Calculated properties

| crystal | functional | energy relative to the C2 structure [meV/atom] |
|---|---|---|
| α-quartz SiO2 | WC | -59.66 |